DFT results

r²SCAN+rVV10 run on a 3-atom Sb cluster on monolayer WSe2, lowest flat-lying form finished: shortest Sb-Sb distance in the cluster = 2.71 Å, minimum distance to surface Se atoms = 3.59 Å, Q_Bader of the cluster = 0.09 e, cluster-projected net spin moment, Hirshfeld scheme = 0.8 μ_B, cluster–substrate binding energy excluding the relaxation of the detached cluster (positive = bound) = 0.61 eV
DFT (PBEsol) run on Sb_3 on β-Mo₂N-structured tetragonal W₂N(001), bare surface, most stable flat-lying geometry (remark: the surface is metastable, as it has a lower form) finished: shortest Sb-Sb distance in the cluster = 2.79 Å, minimum distance to surface W atoms = 2.78 Å, Q_Bader of the cluster = -0.54 e, cluster-projected net spin moment, Hirshfeld scheme = 0.0 μ_B, cluster–substrate binding energy excluding the relaxation of the detached cluster (positive = bound) = 9.60 eV